Calculated properties

DFT (LDA) gives Al4TeSeS2 (space group Cm) a mean atomic volume of 24 Å3/atom.